Compound & Symmetry & System & Theory & RI at 360 nm & Birefringence at 360 nm \\
\hline
Br$_{2}$Cl$_{4}$Si & P1 & gap: HSE06, wavelength: 360, thickness: 500 & r2SCAN+rVV10 with independent particles and HSE06's gap, at 360 nm & 1.71 & 0.236 \\